Computed values

hexagonal ordered Sr0.875Ca0.125 [#187] by r2SCAN -> (ρλ)_max (worst transport axis) 165 ×10⁻¹⁶ Ω m²